Computed values

Crystal & System & Theory & Remark & Isotropic ²⁷Al hyperfine coupling a [MHz] & Axial ²⁷Al hyperfine coupling b (A∥ = a + 2b) [MHz] \\
\hline
α-Al2O3 & Os_Al center, charge 0, spin 1/2, about C3 symmetry, nucleus: Al with 6 O at 1.84 to 2.03 Å, 2.69 Å from the atom with the most spin & DD-PBE0 on HSE06 geometries & the isotropic part lacks core polarization & -2.66 & 0.74 \\